DFT results

Compound, Space group, Case, Theory, net spin moment [μ_B/atom]
Ta2TiWCo8, P-4m2, at 8 GPa, N12, 0.13